CsLiAlSb2 (C2/m) by r2SCAN+rVV10 -> total DOS at the Fermi energy calculated with SOC 0.16 per eV per atom
Hf3TiAs2P2 (P3m1) by DFT (r2SCAN) -> total DOS at the Fermi energy calculated with SOC 0.27 per eV per atom
Sr8Sn2Si (C2/m) by DFT (r2SCAN) -> total DOS at the Fermi energy calculated with SOC 0.35 per eV per atom
SrAu10Bi (Pmmm) by DFT (r2SCAN) -> total DOS at the Fermi energy calculated with SOC 0.42 per eV per atom
Zr4ZnC2Sb (P-6m2) by DFT (r2SCAN) -> total DOS at the Fermi energy calculated with SOC 0.51 per eV per atom
Zr3Ta (Pmmn) by DFT (r2SCAN) -> total DOS at the Fermi energy calculated with SOC 0.88 per eV per atom, spin-orbit-corrected cohesive energy E_coh 5.95 eV atom⁻¹
TaRh6Be5 (Immm) by DFT (r2SCAN) -> total DOS at the Fermi energy calculated with SOC 0.23 per eV per atom, spin-orbit-corrected cohesive energy E_coh 5.51 eV atom⁻¹
Pd2Au2Zn3 (C2/m) by DFT (r2SCAN) -> total DOS at the Fermi energy calculated with SOC 0.24 per eV per atom